HSE06 gives Be on Al's site next to Ca on Al's site in wurtzite AlN in P63mc (charge -1, spin 1/2, about C1 symmetry, nucleus: Ca with 5 N at 2.18 to 2.92 Å, part of the defect, 2.21 Å from the atom with the most spin) (remark: the isotropic part lacks core polarization) a principal ⁴³Ca hyperfine coupling smallest in magnitude of -17.7 MHz, a ⁴³Ca principal hyperfine constant A_2 (middle in magnitude) of -17.8 MHz and a largest principal ⁴³Ca hyperfine interaction constant by absolute value of -41.0 MHz.

HSE06 gives a Ca–Zr defect pair (CaGa–ZrGa) in beta-Ga2O3 (charge +1, spin 1/2, on the Ga site with 6 O at a mean 2.00 Å and the Ga site with 6 O at a mean 2.00 Å, about C1 symmetry, nucleus: Ca with 6 O at 2.15 to 2.31 Å, part of the defect, 2.29 Å from the atom with the most spin) (remark: the isotropic part lacks core polarization) a principal ⁴³Ca hyperfine coupling smallest in magnitude of 1.51 MHz, a ⁴³Ca principal hyperfine constant A_2 (middle in magnitude) of 2.74 MHz and a largest principal ⁴³Ca hyperfine interaction constant by absolute value of 2.79 MHz.